Within r2SCAN, monoclinic FeOSe (P2_1/c) is found to have an elastic constant (C44) of 30.9 GPa, an elastic constant (C55) of 48.7 GPa, an elastic constant (C66) of 43.7 GPa, an elastic constant (C15) of -21.0 GPa, an elastic constant (C25) of -8.2 GPa and an elastic constant (C35) of -20.8 GPa.
monoclinic La4SiSbTe2 (P2/m) was studied in r²SCAN+rVV10, where its elastic constant (C44) equals 49.1 GPa, its elastic constant (C55) equals 48.1 GPa, its elastic constant (C66) equals 35.5 GPa, its elastic constant (C15) equals -19.6 GPa, its elastic constant (C25) equals 20.3 GPa and its elastic constant (C35) equals 0.0 GPa.